Simulation summary

| formula | space group | method | total magnetic moment per atom [μ_B/atom] |
|---|---|---|---|
| K3BiAs6Se12 | P-3 | r²SCAN+rVV10 | 0.00 |
| rock-salt TaC | - | r²SCAN+rVV10 | 0.00 |
| LaCuBC | P4/nmm | DFT-r2SCAN | 0.00 |
| Th$_2$BaN$_3$ | P$\bar{3}$m1 | DFT-r2SCAN | 0.00 |
| RbLiO | P4/nmm | r²SCAN+rVV10 | 0.00 |
| Ba$_{2}$ZnGe$_{2}$S$_{7}$ | P-42$_{1}$m | DFT-r2SCAN | 0.00 |
| Ca$_{2}$MgO$_{2}$Br$_{2}$ | I4/mmm | DFT-r2SCAN | 0.00 |
| Ba$_{2}$FeTiO$_{6}$ | P4/mmm | r²SCAN+U | 0.40 |
| CuS | R-3m | DFT-r2SCAN | 0.00 |
| BaLaMnH$_{6}$ | F-43m | DFT-r2SCAN | 0.00 |
| orthorhombic InVO$_{4}$ | - | DFT-r2SCAN | 0.00 |
| CeBC | C2/m | r²SCAN+rVV10 | 0.00 |
| HgTiTe$_{2}$ | P6$_{3}$/mmc | DFT-r2SCAN | 0.00 |
| BaAgScTe$_{3}$ | Pnma | r²SCAN+rVV10 | 0.00 |
| Zr$_{2}$TlC | P6$_{3}$/mmc | r²SCAN+rVV10 | 0.00 |
| CdAu$_{2}$I$_{4}$ | I4$_{1}$/a | r²SCAN+rVV10 | 0.00 |